Simulation summary

With HSE06 ΔSCF on r2SCAN+rVV10 geometries, we obtain for a C atom (in C12H29HfO4; bonded to H, O and 2 C; C-O 1.46 Å, C-C 1.51 to 1.52 Å) of reacted Hf(OiPr)4 (turned into C12H29HfO4 (with H from the slab, on O)) on α-cristobalite SiO2(101) surface with 4.9 single silanol groups per nm² (coverage 0.61 per nm²) (remark: not checked against measurements; other products may be lower) a core-level C 1s binding-energy shift (relative to C bonded to H, O and 2 C in gaseous Hf(OiPr)4) of 0.30 eV.